Simulation summary

formula	space group	case	functional	work function Φ [eV]
(110)-oriented ScZrAl surface	I4mm, tetragonal	film thickness 11.1 Å	HISS	3.66
(100)-oriented Y$_{2}$Pt$_{2}$Sn surface	P4/mbm, tetragonal	film thickness 7.6 Å	r2SCAN+SOC	3.39